First-principles data

We ran DFT-LDA on GaN (space group P63/mmc) and found that its calculated smallest direct gap is 1.943 eV. Experimentally, GaN (wurtzite, P63mc) has a band gap of 3.44 eV (300 K).
When YAlSe3 (space group R32) (-3% biaxial (0001) strain at constant perpendicular cell length) is calculated with PBE0@PBE, the calculated smallest direct gap is 2.829 eV.